{"compound": "TaTi4Ge3", "space_group": "I4/mcm", "method": "r²SCAN", "L*": 74, "CIELAB a* (+ red, − green)": 0.00, "b* coordinate in CIELAB colour space": -1, "CIELAB chroma": 1}
{"compound": "Zr3Ni2Zn3", "space_group": "P-62m", "method": "r²SCAN", "L*": 80, "CIELAB a* (+ red, − green)": 1, "b* coordinate in CIELAB colour space": 0.00, "CIELAB chroma": 1}
{"compound": "Bi2PtCa", "space_group": "P4/nmm", "method": "r2SCAN+rVV10", "L*": 85, "CIELAB a* (+ red, − green)": -1, "b* coordinate in CIELAB colour space": 17, "CIELAB chroma": 17}
{"compound": "Au2CuMn", "space_group": "Fm-3m", "method": "r²SCAN", "L*": 82, "CIELAB a* (+ red, − green)": 3, "b* coordinate in CIELAB colour space": 2, "CIELAB chroma": 4}
{"compound": "NiPS", "space_group": "Pmn21", "method": "r²SCAN", "L*": 70, "CIELAB a* (+ red, − green)": -2, "b* coordinate in CIELAB colour space": -7, "CIELAB chroma": 7}
{"compound": "Ru2HfSc2", "space_group": "Cmmm", "method": "r²SCAN", "L*": 76, "CIELAB a* (+ red, − green)": 3, "b* coordinate in CIELAB colour space": 8, "CIELAB chroma": 9}
{"compound": "NiGe3P4", "space_group": "I-42m", "method": "r²SCAN", "L*": 75, "CIELAB a* (+ red, − green)": -2, "b* coordinate in CIELAB colour space": 0.00, "CIELAB chroma": 3}
{"compound": "Sn3Pt2MgSr2", "space_group": "Cm", "method": "r²SCAN", "L*": 75, "CIELAB a* (+ red, − green)": 0.00, "b* coordinate in CIELAB colour space": 1, "CIELAB chroma": 1}
{"compound": "Zn3Rh4Ta2", "space_group": "C2/m", "method": "r²SCAN", "L*": 78, "CIELAB a* (+ red, − green)": 1, "b* coordinate in CIELAB colour space": 0.00, "CIELAB chroma": 1}
{"compound": "Al3Pt4Ca2Ge", "space_group": "P-4m2", "method": "r²SCAN", "L*": 83, "CIELAB a* (+ red, − green)": -5, "b* coordinate in CIELAB colour space": 5, "CIELAB chroma": 7}
{"compound": "RuCo2HfB", "space_group": "P4/mmm", "method": "r²SCAN", "L*": 77, "CIELAB a* (+ red, − green)": -1, "b* coordinate in CIELAB colour space": -1, "CIELAB chroma": 2}
{"compound": "In8Ir2Ba", "space_group": "C2/m", "method": "r²SCAN", "L*": 79, "CIELAB a* (+ red, − green)": 0.00, "b* coordinate in CIELAB colour space": 2, "CIELAB chroma": 2}